Sc₂ZrTi₃Nb₂C₈ (space group C2/m, monoclinic); PET-OMAD-S (machine-learned potential); volume 11 Å³ per atom
CdZnSSe (space group Pmn21), (100) surface, 6.1 Å film; PBEsol+D3(BJ); ionization potential 6.0 eV
MgPbBr₄ (space group P2/m, monoclinic), 2D slab, number of layers: 2; r²SCAN+D3(BJ); mean electron effective mass 0.39 electron masses
Cd₄ZnHgS₃Te₃ (space group Cm, monoclinic); r2SCAN meta-GGA; volume 29 Å³ per atom
Ca₂CdO₃ (space group Immm, orthorhombic); SevenNet-l3i5+D3(BJ) (machine-learned potential); formation energy -2.5 eV per atom
La3Pt2In3 (space group P-62m), (10-10) surface, 20.2 Å film; DFT (PBEsol) (remark: doubtful); density of states within about 0.2 eV of the Fermi level 0.715 states/eV per atom
Cs₅H₄Br (space group C2/m, monoclinic), (110) slab, 13.0-Å-thick slab; DFT (PBEsol); ionization potential 3.0 eV
V4Fe5Ga (space group P4/mmm); DFT-LDA; net magnetic moment 0.2 μB per atom
TiPt₉Pd₂ (space group P4/mmm, tetragonal), v_Pd[0] center, 24-atom supercell, referenced to the pure elements; PET-MAD-S 1.6 (machine-learned potential); formation energy 0.9 eV
Sr₃Al₂Ge₂ (space group Immm, orthorhombic), (010) slab, 12.0-Å-thick slab; optB88-vdW (remark: doubtful: it includes the strain energy of another functional's geometry); surface energy 1.1 J/m²
Zr₅C₄N (space group Immm, orthorhombic), (010) slab, 4.6-Å-thick slab; SG4; density of states within about 0.2 eV of the Fermi level 0.302 states/eV per atom
tetragonal AISe, vanadium atom occupying an In lattice site, 1 of 8 replaced; r²SCAN+D3(BJ); net spin moment of the cell 2 μB; largest spin moment on one atom 1.878 μB